Within PBEsol, Ta₂Mo₅ (R3̄m) (-1% (101̄0) biaxial strain) is found to have a mean atomic volume of 15.8 Å³ per atom.
Within TM, Zr₂Co₂Ni (Immm) (+0.8% (001) biaxial strain) is found to have an average DOS within approximately ±0.2 eV of the Fermi level of 1.155 states/eV per atom.
Within SevenNet-l3i5 (machine-learned potential), CoNi₂Ga (P4/mmm) ((001)-plane biaxial strain: -3%, cell clamped out of plane) is found to have an E_strained − E_unstrained of 26.74 meV atom⁻¹ and a half-trace of the in-plane stress tensor (compression negative) of -13.50 GPa.
Within M11-L, Al5PAs2Sb2 (I-4m2) (on the lattice of Ga5PAs2Sb2) is found to have a mh* (harmonic average over directions) of 0.345 m0.
Within OFR2, C15 ScCo₂ is found to have a total magnetic moment per atom of 0.58 μB/atom.
trinickel tetrasulfide (Ni₃S₄) (C2/m) was studied in r²SCAN, where its average DOS within approximately ±0.2 eV of the Fermi level equals 0.582 states/eV per atom.
AlSiO₃ (P3̄1m) was studied in r²SCAN, where its calculated lowest direct bandgap equals 6.259 eV.
Within r2SCAN0, Sr₂CrTaO₆ (Fm3̄m) (AFM, alternating (001) planes) is found to have a calculated electronic band gap of 5.35 eV.
Within PBEsol, thallium(I) hexafluoroantimonate (TlSbF₆) (R3̄) (in the TlUF₆ lattice) is found to have an electron band mass of 1.00 m0.
Within HSE06, Mn₄Pd₅ (I4/mmm) (remark: not the ground state) is found to have a total magnetic moment per atom of 2.08 μB/atom.
CeCoAl4 (Cmcm) was studied in PET-OMat-S (machine-learned potential), where its mean atomic volume equals 17.6 Å³ per atom.
Within MN15, tetragonal barium titanium oxide (P4mm) is found to have a strong-absorption edge at α = 10 × 10⁴ cm⁻¹ of 5.737 eV, a reflectance at 589 nm of 12.78 %, a refractive index at 589 nm of 2.113, an extinction coefficient at 589 nm of 0.000, a refractive index at 193 nm of 2.914 and an extinction coefficient at 193 nm of 0.479. Experimentally, it has a refractive index of 2.39 (single crystal, wavelength not explicitly stated).